Simulation summary

Crystal; Symmetry; System; Theory; Remark; Result
SrGaTaO₅; C2/c; (110) face, 10.4 Å slab; N12-SX; -; ionization potential 6.83 eV
MgPt₆Ga; P4/mmm; Pt-site Al (next to 4 Mg and 8 Pt), 1 in every 24 substituted; r2SCAN; -; "lattice constant a 3.939 Å; lattice constant c 7.741 Å; mean distance from the doped site to its 12 nearest neighbours 2.764 Å; change in volume per atom -0.132 %"
HfNb₂B₄; Immm; -; PET-OMAD-S (machine-learned potential); -; lowest optical phonon at the zone centre (negative if imaginary) 161.4 cm⁻¹
Ca₂RuIr₃Si₄; P-4m2; Ca-site Y, 1 in every 8 substituted; LDA; -; density of states within about 0.4 eV of the Fermi level 0.467 states/eV per atom
ZrMnP; Pnma; -; PET-OMat-S (machine-learned potential); -; volume 14.7 Å³ per atom
BaSr4Ca8; C2/m; -; PBEsol; -; volume 45.3 Å³ per atom
L12 TiAl3; Pm-3m; Cu substituting for Ti, 1 in 8; r²SCAN+rVV10; -; density of states within about 0.4 eV of the Fermi level 0.453 states/eV per atom
calcium fluoride (CaF₂); Pnma; Ca-site Er, 1 in every 8 substituted; PET-OMat-S (machine-learned potential); -; substitution energy 2.34 eV
Ag2CdSnS2Se2; C2; -; r2SCAN; -; "calculated widest gap near the Fermi level 0.420 eV; calculated gap between filled and empty levels 0.420 eV"
Mg₆S₅Se; C2/m; -; PBEsol; -; volume 17.9 Å³ per atom
Zn₃SSeTe; Imm2; (100) face, 4.0 Å slab; PBEsol; -; ionization potential 5.22 eV
In₅Ga₂Sn₄; C2/m; -; PBEsol; -; density of states within about 0.4 eV of the Fermi level 0.459 states/eV per atom
lithium orthovanadate (Li₃VO₄); P2/c; -; LAK; -; hole mass (harmonic mean over directions) 1.516 m_e
AlGaPAs; I-4m2; -; LDA; -; density of states within about 0.4 eV of the Fermi level 0.442 states/eV per atom
Bi3Te2S; P-3m1; Cd substituting for Bi (next to 3 Bi), 1 in 18; r²SCAN+D3(BJ)-ATM; doubtful: it includes the strain energy of another functional's geometry; substitution energy 0.98 eV
TiRu2Ni3Al4; -; (110) film, about 8 Å thick, with Ag for the outermost Al; PBEsol; -; density of states within about 0.2 eV of the Fermi level 0.681 states/eV per atom
Zr₄NbAu₃; P4/mmm; Au-site Pd (8-fold site), 1 in every 12 substituted; PBEsol; -; density of states within about 0.4 eV of the Fermi level 1.077 states/eV per atom
CaPb2O2Cl2; -; Sn substituting for Pb in a sheet, 1 in 10; LDA; doubtful; ionization potential 6.21 eV
Mg₂Zn₆S₇Se; Cm; Zn-site In (site 1 of 6), 1 in every 12 substituted; PBEsol; -; substitution energy 1.64 eV
silver aluminate (AgAlO₂); Pna2₁; Al-site Co, 1 in every 8 substituted; HSE06; -; "lattice constant a 5.488 Å; lattice constant b 6.964 Å; lattice constant c 5.431 Å; mean distance from the doped site to its 4 nearest neighbours 1.852 Å; change in volume per atom 0.959 %"
BeZnTe₂; P3m1; (11-20) face, 4.1 Å slab; HLE17; -; electron affinity 3.56 eV
Ti₃Ag₃S₈; R-3m; -; PET-MAD-S 1.6 (machine-learned potential); -; "elastic constant C44 5.62 GPa; highest zone-centre vibration of the computed cell 359.5 cm⁻¹; Poisson's ratio (Hill average) 0.421"
InAl₄As₃Sb₂; Imm2; (100) face, 8.4 Å slab; HSE06; -; ionization potential 5.27 eV
Li₂ThBr₆; P-31m; two-dimensional crystal, thickness of 2 layers; MVS; -; ionization potential 8.14 eV
KSnH; Ama2; (100) face, 7.0 Å slab; LDA; -; ionization potential 2.88 eV
TiNi₂Al₅; I4/mmm; (100) face, 5.9 Å slab; r²SCAN+rVV10; -; surface energy 2.08 J/m²
Ti₄MoNi; P4/mmm; (110) face, 8.7 Å slab; r2SCAN; -; surface energy 1.94 J/m²
La₃Mo₂WN₆; C2/m; -; rev-vdW-DF2; doubtful: it includes the strain energy of another functional's geometry; energy of formation -1.22 eV per atom
Ba₂Au₃AgGa₄; P-4m2; neutral antisite Ga on the Au sublattice (5-fold site), 30 atoms/cell; r2SCAN; -; "mean outward shift of the defect site's first shell of neighbours -0.038 Å; largest shift of a host atom 0.135 Å"
BeHgS2; Pmn21; -; r2SCAN; -; volume 19.3 Å³ per atom
Y₂Ni₃; Cmce; -; HSE06; -; calculated band gap 0.00 eV
Nb₆SnS₈; P-3; S-site I (6-fold site), 1 in every 16 substituted; HSE06; -; density of states within about 0.4 eV of the Fermi level 0.190 states/eV per atom